Computed values

With r2SCAN+rVV10, we obtain for a free-standing (111) film of 3 cation layers cut from polar orthorhombic (Pca21) Hf0.5Zr0.5O2 (polar axis c, Hf and Zr in alternate planes, bare) (remark: not checked against measurements; includes the effect of the field from its faces' net charge) an excess stress per surface in the direction of the 7.14 Å cell edge (positive values tensile) of 3.23 N/m, a half the slab's total excess 2D stress perpendicular to the 7.14 Å lattice vector (tensile positive) of 2.64 N/m and an absolute off-diagonal in-plane component of the excess stress tensor per face, with one axis along the 7.14 Å cell edge of 0.45 N/m.